Simulation summary

With r2SCAN+D3(BJ), we obtain for indium gallium aluminum nitride (InGaAl₂N₄) (P4̄2m) ((001) plane strained biaxially by +1%, remaining dimensions unchanged) a strain energy of 2.634 meV atom⁻¹ and a mean in-plane stress σ$_∥$ (positive = tensile) of 4.064 GPa.